| formula | space group | method | plasma frequency ω_p [eV] | rms band velocity at the Fermi level [×10⁵ m/s] | product of resistivity and mean free path [×10⁻¹⁶ Ω m²] | ħω_p,min [eV] | maximum Drude plasma frequency [eV] | best-axis ρλ [×10⁻¹⁶ Ω m²] |
|---|---|---|---|---|---|---|---|---|
| LaIrAl11 | C2/m | DFT-r2SCAN | 5.32 | 7.00 | 13.3 | 4.28 | 6.18 | 10.1 |
| Sr3Ir4Ga2 | C2/m | DFT-r2SCAN | 2.24 | 3.51 | 39.2 | 1.30 | 2.78 | 26.1 |
| Nb4AuC2S | P-6m2 | DFT-r2SCAN | 3.68 | 4.52 | 17.7 | 2.76 | 4.06 | 14.7 |
| BaCa2IrO5 | Immm | DFT-r2SCAN | 2.52 | 4.08 | 31.8 | 0.14 | 4.33 | 10.7 |